At the harmonic transition-state theory on RPBE//rev-vdW-DF2 level, formation of NH* and OH* from NH2* and O* on Al-terminated γ-TiAl(110) (remark: the saddle has no imaginary mode on a rigid slab) shows a log10 of the reverse rate coefficient in s⁻¹ per surface site at 300 °C, for unit coverages of the reacting species of 8.9.
According to ωB97X-D3(BJ), gaseous LaCl3(PH3)⁻ (doublet, anion of: trichloro(phosphine)lanthanum) has a La–Cl distance (center to ligand) of 2.698 Å, a lanthanum–phosphorus distance of 3.046 Å, a smallest angle subtended at lanthanum by two bonded chlorine atoms of 113 deg, a widest Cl–La–Cl angle of 118 deg, a min ∠Cl-La-P of 74 deg and a max. bond angle Cl-La-P of 164 deg.
According to PBEsol on HSE06 geometries, the point defect Cr_Si in beta-silicon nitride (charge 0, spin 1, about Cs symmetry, nucleus: Cr with 4 N at 1.79 to 1.84 Å, part of the defect and with the most spin) (remark: transition-metal guests' couplings missed their lab check; the orbital term is left out, and may be large) has a ⁵³Cr isotropic hyperfine parameter a of 20.3 MHz and an anisotropic hyperfine constant b of ⁵³Cr (A∥ = a + 2b) of 5.39 MHz.
According to r²SCAN+rVV10, the reaction Si-H* + MgCp2 → Si-Mg(C5H5)* + CpH (ligand exchange on a hydrogen-ended surface) on Si(111), with one H on each top Si atom (1.15 nm² cell) has a product bond length r(Mg–Si) for the newly formed bond of 2.55 Å.
At the RPBE//r²SCAN+rVV10 level, the reaction SiH4(g) + Cl* → H* + SiH3Cl(g) (exchange with a surface group; the two bonds swap partners) at a surface Ge atom next to Ge on Cl-covered Si(001)-2×1 (2.36 nm² cell) (remark: not checked against measurements; other bonds change too) shows a reaction energy with both reactants and products at infinite separation of -0.39 eV and a reaction energy ΔE, separated reactants → adsorbed products (before desorption) of 0.69 eV.
At the CCSD(T)-corrected RPA+rSE//r²SCAN+rVV10 level, NH3 adsorbed on 4H-SiC(0001), with one OH on each top Si atom (coverage 1.02 per nm², intact) (remark: not checked against measurements; an idealized termination) shows an adsorption energy, defined as E(adsorbate/surface) − E(surface) − E(free adsorbate) of -0.39 eV.
At the PBEsol on HSE06 geometries level, the (As_Si + P_Si) complex in quartz (silicon dioxide) (space group P3_221) (charge -1, spin 1/2, about C1 symmetry, nucleus: O with 1 Si at 1.59 Å and 1 As at 1.82 Å, 1.82 Å from the atom with the most spin) (remark: this charge is never the stable one) shows an isotropic ¹⁷O hyperfine constant A_iso of -3.59 MHz, a ¹⁷O dipolar hyperfine coupling T (A∥ = a_iso + 2T) of -7.14 MHz, an eQV_zz/h at the ¹⁷O nucleus of -6.43 MHz and a ∫(ρ↑ − ρ↓) dV over the atom's Voronoi cell of 0.050 electrons.
According to ωB97X-D3(BJ), gaseous PH2Cl⁻ (doublet, anion of: chlorophosphine) has a zero-point energy correction of 0.429 eV.
At the r2SCAN level, the point defect Ni_In in bixbyite indium(III) oxide (site 8a, first coordination shell 6 × O, average site–O distance 2.18 Å) shows a shortest Ni–O bond length, q = +1 of 1.94 Å, a displacement of Ni from the lattice site in charge state +1 of 0.00 Å, a shortest Ni–O bond length, q = 0 of 1.96 Å, a displacement of Ni from the lattice site in charge state 0 of 0.00 Å, a shortest Ni–O bond length, q = -1 of 2.11 Å and a displacement of Ni from the lattice site in charge state -1 of 0.00 Å.
According to r2SCAN, (Mg, Hf)-codoped w-AlN with Mg on 16.7% and Hf on 16.7% of cation sites (film orientation (0001), -1% biaxial strain, Al32Mg8Hf8N48 simulation cell, one quasi-random structure) (remark: not checked against measurements) has a static dielectric tensor component ε11 = ε22 at constant strain (3 ∥ c) of 8.81 and a static k value along c at fixed strain of 11.38.
According to r²SCAN+rVV10, the reaction Si-N + HF → Si-F + H-N of one molecule with one Si-N bond in hydrogenated amorphous silicon carbonitride (a-SiCN:H, 21 at.% H, Si46N32C26H28 cell) (at one 1.79 Å bond picked as typical, with the attacked Si bonded to 3 N and 1 C, and the leaving N to 3 Si at angles of 116° and 120° to the bond, at the transition state) (remark: the glass is a bond-switching model; the attacked bond doesn't fully break; a higher saddle may lie on the way) has a ν_imag (rest of the glass frozen) of 114 cm⁻¹, a distance between the attacked Si and the leaving N of 1.96 Å, a Si···F separation of the attacked centre and the guest molecule's F of 2.17 Å, a distance between the F of the molecule and the transferred H of 1.36 Å and a N···H distance (leaving atom to transferred atom) of 1.10 Å.
According to optB88-vdW//rev-vdW-DF2, Ru(C2H4)Cl(CO)3(ads) → RuCl(CO)3(ads) + C2H4(ads) on RuAl(100) with Al termination (remark: this method puts whole depositions too far uphill) has a reaction energy at infinite separation of the adsorbed species of -0.64 eV.
At the PBEsol ΔSCF on r²SCAN+rVV10 geometries level, a B atom (bonded to 3 F, and to O of the surface) of intact adsorbed BF3 on amorphous Al2O3 with 7.2 OH per nm² (coverage 0.90 per nm²) (remark: not checked against measurements; one small patch, and a learned potential made the glass; the surface is metastable, as it has a lower form; a bond of the surface opens) shows a ΔBE(B 1s) vs. gas-phase BF3 (reference B bonded to 3 F) of -3.22 eV.
At the PBE0-D3(BJ) level, the gas-phase reaction GaCpMe2 → GaMe2 + Cp shows a shortest Ga-C bond length to the leaving ligand in the reactant of 2.177 Å, a longest gallium-carbon distance to the departing ligand in the reactant of 3.187 Å, a total Wiberg-Mayer bond index to the leaving ligand of 1.00, a Bader fragment charge of the leaving ligand before dissociation of -0.49 e and a De (frozen fragment geometries) of 327 kJ/mol.
According to LAK on r²SCAN geometries, a Ga atom (bonded to 4 O; 3.81 Å from the defect) at interstitial H (charge -1; as a hydroxyl; nearest metals Ga at 2.3 Å, Zn at 2.8 Å, Ga at 3.0 Å, Ga at 3.1 Å and Ga at 3.1 Å) in amorphous Ga-Zn oxide (Ga:Zn = 5:1) (remark: such values missed their lab check; a learned potential made the glass; metals trap two of the electrons, and in HSE06 such forms are almost never as stable as charge +1) has a quadrupole interaction constant C_Q of the ⁷¹Ga nucleus of 12.2 MHz.
According to DD-r²SCAN, N on O's site next to a vacancy of O in hexagonal La2O3 (space group P-3m1) (in its lowest form at each charge) (remark: not checked against measurements) has a ΔV_rel (q = -1, EF = EV) of 10.1 Å³, a defect relaxation volume in charge state -1 at EF = E_CBM of 9.6 Å³, a formation energy shift per percent of tensile biaxial (001) strain, q = -1, at EF = EV of -132 meV/% and a rate of change of formation energy with axial tensile strain, stress applied along [100] only, charge -1, electron chemical potential at the valence band maximum of -25 meV/%.
At the r2SCAN level, the recoil ejection of Cl from the surface of initially bare monoclinic HfO2(-111), then modified (O replaced by 2 Cl: 0.8 per nm²) (primary knock-on atom Cl, 0.20 Å deeper than the outermost atom, 2 Cl–Hf bonds to the slab, directed along the normal toward vacuum, 1.31 nm² cell, 0 K) (remark: not checked against measurements) shows an energy required to fully detach neutral Cl without re-optimisation of any atomic positions of 5.69 eV.
According to LDA on r²SCAN+rVV10 geometries, aluminum replacing zirconium paired with a vacancy of oxygen at the 180-degree domain wall on (100) in polar orthorhombic (Pca21) ZrO2 (with the tetragonal pattern reversed and the polar layers in register, charge +1, defect at (0, 0, 0) and (-0.25, -0.25, 0.25) of the non-polar parent's cell, 3-fold O site, one defect per 51 Å² of wall) (remark: not checked against measurements; uncorrected for its images' field, which can attract the wall) has an abs(ΔE) between the two domains of 0.008 eV.
At the ωB97M-V/SMD//B3LYP-D4 level, the intermediate in the aqueous cleavage of the Ta-O bond of TaO(OH)2-OTaO(OH)2 (a cluster model of Ta2O5) by NH3 (3 further explicit waters, etchant at 1 mol/L, a path on which the metal first binds the new group; at this point: with the bond whole and a new group other than water on the metal) shows a Wiberg bond order (WBO) of the tantalum–oxygen bond to the leaving group of 0.99, an intrinsic atomic orbital partial charge on the central tantalum atom of 1.96 e, an intrinsic atomic orbital (IAO) charge of the departing oxygen of -0.81 e and a WBI(Ta–N, new bond) of 0.34.
At the B2GP-PLYP-D3(BJ)//ωB97X-D3(BJ) level, the gas-phase dissociative ionization e⁻ + AsEt → As⁺ + C2H5 + 2 e⁻ (remark: not checked against measurements; an atom's spin-orbit lowering may be too small) shows a thermodynamic energy threshold E_thr at 0 K of 11.88 eV.
At the r²SCAN on r²SCAN+rVV10 geometries level, a surface Ru atom (bonded to 9 Ru, and to C of the adsorbate; 0.1 Å above the adsorbate-free surface's top heavy atom; one of 2 alike) beside intact adsorbed CH2 on Ru(0001) (clean surface) (θ = 0.99 nm⁻²) shows an initial-state Bader charge of Ru (no core hole) of 0.10 e and a QTAIM charge of Ru in the presence of the core hole, including the hole's charge of -0.21 e.
At the HSE06 level, Ta on Ti's site in rutile TiO2 (space group P42/mnm) shows a shortest Ta–O bond length, q = +1 of 1.96 Å, a displacement of Ta from the lattice site in charge state +1 of 0.01 Å, a shortest Ta–O bond length, q = 0 of 1.95 Å and a displacement of Ta from the lattice site in charge state 0 of 0.02 Å.
At the r²SCAN ΔSCF on r²SCAN+rVV10 geometries level, bare Ni(111) (remark: its calibration, in a metal, may not carry over) shows a bulk Ni 2p3/2 binding energy (interior line, referenced to the Fermi level, calibrated to one measured line) of 852.14 eV.
At the RPBE//r²SCAN+rVV10 level, the reaction Ni(CO)2* + 2 Cl* → Ni vacancy + NiCl2(CO)2(g) at a top Ni atom (originally bonded to 5 Cl) on NiCl2(10-14) surface (1.44 nm² surface cell) (remark: not checked against measurements) shows an etch product desorption energy of -0.40 eV.